Computed values

InGaZnO4 (space group R3m) doped with 1.4×10²¹ cm⁻³ Mn on 11.1% of the Ga sites, Ga and Zn on separate crystal planes, periodically arranged neutral dopants, cell fixed to the undoped r2SCAN one, spin-orbit interaction omitted by HSE06 on r2SCAN geometries (remark: not checked against measurements) => mean energy of the second-lowest minority-spin Mn d level in the conduction band above the valence band edge 6.29 eV, bottom of the second-lowest minority-spin Mn d level in the conduction band above the valence band edge 6.21 eV, E_max of the second-lowest minority-spin Mn d level in the CB, referenced to the valence band maximum 6.37 eV, manganese (Mn) d level filling, second-lowest minority-spin level in the conduction band 0.0 %, share of the second-lowest minority-spin Mn d level in the conduction band residing on Mn 48 %
SnO2:Mn (P42/mnm, 4.17% of the Sn sublattice, [Mn] = 1.1×10²¹ cm⁻³), periodically doped with neutral impurities, r2SCAN cell parameters from before doping, excluding SOC by LAK on r2SCAN geometries (remark: not checked against measurements) => mean energy of the second-lowest minority-spin Mn d level in the conduction band above the valence band edge 3.09 eV, bottom of the second-lowest minority-spin Mn d level in the conduction band above the valence band edge 3.00 eV, E_max of the second-lowest minority-spin Mn d level in the CB, referenced to the valence band maximum 3.16 eV, manganese (Mn) d level filling, second-lowest minority-spin level in the conduction band 0.0 %, share of the second-lowest minority-spin Mn d level in the conduction band residing on Mn 87 %